First-principles data

ωB97M-V/C-PCM//B3LYP-D4 run on H2SO4-mediated In–As bond scission in the InAs model cluster In(OH)2(H2O)-AsH2 in water, via initial addition of the incoming ligand to the metal, 1 M etchant as a preformed complex, 3 added explicit waters (remark: this method missed its lab check; includes the metal's uptake of water; the metal may hold too few waters) finished: complexation free energy at 25 °C (reactant complex minus separated reactants) = -90.3 kJ/mol, free-energy difference at 25 °C (first intermediate, with the bond intact and a non-water entering group attached to the metal, minus separated reactants) = -114.8 kJ/mol, G_rel of the 2nd TS (2 H transfers, T = 25 °C, zero at isolated reactants) = -6.6 kJ/mol, G(INT2) − G(separated reactants) at 25 °C (bond intact, new non-aqua ligand on the metal) = -61.6 kJ/mol, relative Gibbs energy of the third transition state (In-O bond formation, 25 °C, separated reactants = 0) = -48.3 kJ/mol, relative Gibbs energy of IM3 (bond unbroken, new non-aqua ligand on the metal center, separated reactants = 0, 25 °C) = -60.8 kJ/mol
PBE0-D3(BJ)/SMD//B3LYP-D4 run on wet-etch step in which HF in water breaks the Si-C bond of the SiC or SiCO model cluster Si(OH)3-CH2SiH3, dissociative route in 1 M etchant with 4 extra explicit solvent waters (remark: this method missed its lab check) finished: complexation free energy at 25 °C (reactant complex minus separated reactants) = 13.5 kJ/mol, Gibbs energy of the first transition state relative to the separated reactants (Si-C breaks and 2 H transfers, 25 °C) = 152.2 kJ/mol, ΔG(intermediate) vs. separated reactants (bond broken, site left vacant, 25 °C) = 113.5 kJ/mol, G_rel of TS2 (Si–F forming, 2 × H transfer, 25 °C, zero at isolated reactants) = 140.7 kJ/mol, relative free energy of the product complex (PC) at 25 °C, with the sum of the isolated reactants set to zero = -73.6 kJ/mol